Computed values

* CsInSe3 in P21/c, (010) surface, 11.8 Å film: PBEsol ionization energy 4.71 eV
* Ruddlesden-Popper rubidium tetrachlorocadmate(1 0 0) surface, 7.8 Å film: PBEsol ionization energy 6.04 eV